Relaxed structures from a DFT study of Y on In's site in InAl3As4 (P-43m)

They can include metastable forms and reference structures, such as a clean host or a free molecule. Learned potentials proposed many of the starting structures, and made any amorphous part.

A periodic cell (Al18As24In5Y), relaxed in DD-RSH-CAM:
48
Lattice="-5.7807 -5.7807 5.7807 -5.7807 5.7807 5.7807 -5.7807 0 -11.5614" pbc="T T T"
As -7.271 1.489 -7.3
Al -8.642 -2.864 -5.773
In -5.768 -0.002 -5.795
Al -8.653 2.867 -5.793
As -7.263 -1.485 -4.273
As -10.054 1.505 -4.278
As -9.984 -4.205 -4.209
Al -11.551 -2.864 -2.872
Al -5.774 -2.886 -2.89
Al -14.434 -0.012 -2.905
Al -8.667 0.008 -2.894
Al -2.911 0.012 -2.92
Al -11.564 2.865 -2.871
As -7.272 -4.263 -1.49
As -10.051 -1.482 -1.494
As -4.262 -1.509 -1.513
As -13.069 1.488 -1.487
As -7.283 1.511 -1.513
As -10.046 4.269 -1.513
Al -8.669 -2.878 -0.003
In -11.56 -0.001 0.017
In -5.776 -0.001 -0.024
Al -8.67 2.888 -0.004
As -10.067 -4.263 1.483
As -13.076 -1.508 1.505
As -7.287 -1.48 1.486
As -10.055 1.512 1.507
As -4.27 1.489 1.482
As -7.293 4.271 1.505
Al -11.566 -2.886 2.883
Al -5.788 -2.865 2.864
Al -14.427 0.012 2.912
Al -8.671 0.008 2.887
Al -2.907 -0.014 2.901
Al -5.776 2.868 2.865
As -7.352 -4.207 4.201
As -4.226 4.212 4.221
As -10.074 -1.487 4.265
As -4.283 -1.509 4.284
As -7.285 1.505 4.271
Y -5.784 -5.76 5.785
Al -8.695 -2.865 5.765
In -11.57 -0.003 5.787
In -5.779 0.003 5.778
Al -8.688 2.864 5.786
As -7.276 -1.508 7.272
As -10.07 1.487 7.294
As -7.34 4.204 7.34

A periodic cell (Al18As24In5Y, charge -1, atomic moments summing to 0.2 μB), relaxed in DD-RSH-CAM:
48
Lattice="-5.7807 -5.7807 5.7807 -5.7807 5.7807 5.7807 -5.7807 0 -11.5614" pbc="T T T"
As -7.271 1.488 -7.3
Al -8.669 -2.892 -5.779
In -5.768 -0.003 -5.791
Al -8.66 2.86 -5.797
As -7.278 -1.488 -4.284
As -10.051 1.505 -4.273
As -9.972 -4.226 -4.194
Al -11.556 -2.89 -2.895
Al -5.778 -2.865 -2.896
Al -14.441 0.005 -2.897
Al -8.661 0.005 -2.889
Al -2.928 0.006 -2.935
Al -11.57 2.858 -2.876
As -7.266 -4.25 -1.485
As -10.059 -1.484 -1.505
As -4.262 -1.509 -1.511
As -13.07 1.486 -1.485
As -7.279 1.521 -1.516
As -10.049 4.269 -1.517
Al -8.666 -2.85 -0.005
In -11.555 -0.002 0.016
In -5.78 -0.001 -0.024
Al -8.669 2.902 -0.006
As -10.068 -4.249 1.474
As -13.075 -1.508 1.504
As -7.274 -1.483 1.497
As -10.055 1.521 1.506
As -4.271 1.492 1.482
As -7.292 4.272 1.507
Al -11.559 -2.866 2.883
Al -5.782 -2.892 2.89
Al -14.409 0.006 2.928
Al -8.674 0.004 2.879
Al -2.902 0.008 2.893
Al -5.771 2.866 2.874
As -7.367 -4.224 4.19
As -10.06 -1.487 4.273
As -4.283 -1.508 4.284
As -7.291 1.507 4.269
Y -5.79 -5.756 5.789
Al -8.672 -2.886 5.769
In -11.569 -0.005 5.782
In -5.78 0.008 5.776
Al -8.685 2.857 5.792
As -7.274 -1.507 7.27
As -10.071 1.484 7.297
As -7.348 4.208 7.345
As -10.001 -1.559 10

A periodic cell (Al18As24In5Y, charge +2), relaxed in DD-RSH-CAM:
48
Lattice="-5.7807 -5.7807 5.7807 -5.7807 5.7807 5.7807 -5.7807 0 -11.5614" pbc="T T T"
Al -8.646 -0.042 -8.649
As -7.27 1.494 -7.286
As -10.023 4.219 -7.296
As -10.041 -1.523 -7.25
Al -8.661 -2.931 -5.753
In -11.562 0.002 -5.774
In -5.781 -0.037 -5.787
Al -8.66 2.858 -5.766
As -10.065 -4.321 -4.279
As -13.047 -1.535 -4.279
As -7.286 -1.522 -4.272
As -10.053 1.485 -4.269
As -13.047 4.246 -4.265
Al -2.949 -0.101 -2.964
Al -11.533 -2.916 -2.892
Al -14.431 -0.026 -2.882
Al -8.676 -0.023 -2.906
Al -11.553 2.858 -2.875
Al -5.809 2.881 -2.88
As -7.301 -4.284 -1.512
As -10.064 -1.507 -1.509
As -4.277 -1.538 -1.49
As -13.066 1.476 -1.495
As -7.303 1.474 -1.502
As -10.053 4.25 -1.5
Al -8.663 -2.887 -0.023
In -11.56 -0.018 0.016
In -5.771 -0.004 -0.016
Al -8.674 2.86 -0.001
As -10.077 -4.236 1.484
As -13.083 -1.521 1.513
As -7.319 -1.486 1.507
As -10.066 1.501 1.506
As -4.266 1.457 1.536
As -7.269 4.236 1.493
Al -5.692 -2.835 2.824
Al -14.467 -0.022 2.896
Al -8.678 0.015 2.913
Al -11.575 2.867 2.891
Al -5.778 2.863 2.903
As -7.573 -4.007 3.973
As -10.098 -1.48 4.256
As -7.284 1.494 4.288
Y -5.948 -5.653 5.568
Al -8.764 -2.832 5.83
In -11.59 0.005 5.782
Al -8.656 2.875 5.799
As -10.041 1.459 7.281

A periodic cell (Al18As24In5Y, charge -2), relaxed in DD-RSH-CAM:
48
Lattice="-5.7807 -5.7807 5.7807 -5.7807 5.7807 5.7807 -5.7807 0 -11.5614" pbc="T T T"
As -7.347 -1.58 -9.952
As -7.293 1.456 -7.299
Al -8.68 -2.951 -5.778
In -5.776 -0.002 -5.784
Al -8.642 2.836 -5.784
As -10.04 -4.327 -4.262
As -7.298 -1.524 -4.296
As -10.056 1.486 -4.279
Al -11.566 -2.948 -2.907
Al -8.666 0.008 -2.898
Al -2.874 -0.034 -2.876
Al -11.553 2.833 -2.859
Al -5.793 2.878 -2.918
As -7.29 -4.268 -1.489
As -15.746 -1.554 -1.534
As -10.069 -1.521 -1.533
As -4.283 -1.524 -1.528
As -13.07 1.461 -1.498
As -7.285 1.5 -1.521
As -10.051 4.257 -1.511
Y -0.144 -0.029 -0.097
Al -8.703 -2.895 -0.013
In -11.549 -0.007 0.003
In -5.768 -0.008 -0.023
Al -8.678 2.867 -0.018
As -10.062 -4.292 1.502
As -13.068 -1.518 1.495
As -7.31 -1.475 1.458
As -10.052 1.494 1.508
As -4.285 1.516 1.487
As -7.308 4.262 1.501
Al -5.792 -2.822 2.847
Al -14.431 0.011 2.906
Al -8.657 -0.015 2.905
Al -2.939 -0.021 2.884
Al -11.584 2.87 2.869
Al -5.782 2.936 2.906
As -7.39 -4.126 4.164
As -10.104 -1.478 4.254
As -4.289 -1.52 4.288
As -7.291 1.528 4.277
Al -8.709 -2.823 5.763
In -11.584 -0.008 5.791
In -5.795 -0.005 5.765
Al -8.679 2.916 5.788
As -7.282 -1.514 7.273
As -10.077 1.499 7.288
Al -8.669 -0.019 8.648
